unsupported (110) nanosheet comprising 6 cationic layers of t-ZrO2 (P42/nmc), Miller indices referred to a 3.6 × 3.6 × 5.2 Å cell, 2 HCl adsorbed per 26 Å² surface cell on each side; r²SCAN+rVV10 (remark: not checked against measurements; it may have no barrier to the lower form; sensitive to the arrangement of H; only metastable); abs(E_vac(top face) − E_vac(bottom face)): 0.01 eV; ionisation energy change ΔIE from the bare film (bulk band-edge reference, two-face average): 0.88 eV
antipolar Pbca HfO2 (001) slab in vacuum (6 cation layers), orientation given for a 10.0 × 5.2 × 5.0 Å bulk cell, each surface with 2 NH in place of 2 O per 52 Å²; PBEsol on r²SCAN+rVV10 geometries (remark: not checked against measurements; sensitive to the arrangement of H); abs(E_vac(top face) − E_vac(bottom face)): 0.00 eV
unsupported (101) nanosheet comprising 6 cationic layers of t-Hf0.5Zr0.5O2 (P42/nmc), indices defined for lattice constants 3.6, 3.6, 5.2 Å, hafnium and zirconium occupying alternate planes, double-sided adsorption with 2 H2O per side in a 45 Å² cell; r²SCAN on r²SCAN+rVV10 geometries (remark: not checked against measurements; sensitive to the arrangement of H); abs(E_vac(top face) − E_vac(bottom face)): 0.16 eV